{"compound": "orthorhombic Ba2SrZr3O9", "space_group": "#65", "method": "DFT (PBEsol)", "effective mass of electrons [m_0]": 0.49}